First-principles data

amorphous SiO2 with 1.4 free OH per nm², etch step (*O)3Si(OH) + HF(g) + NH3(g) → (*O)2SiF(OH) + *OH + NH3(g) (HF breaking the Si-O back bond, with NH3 as the proton's relay), at the Si that starts bonded to O at 1.62, O at 1.63, O at 1.65 and O at 1.66 Å, whose 1.66 Å bond breaks, 1.45 nm² cell by HSE06-D3(BJ)//r2SCAN+rVV10 with a ωB97M-V cluster correction (remark: r2SCAN+rVV10 missed its lab check on barriers; a higher saddle may lie on the way; one patch of a glass that a learned potential made; one site of one small amorphous model; other bonds change too; the saddle covers only a later part of the step; the saddle may be that of another motion; the surface is metastable, as it has a lower form) -> overall barrier (largest rise from any state to a later one, desorption included) 0.68 eV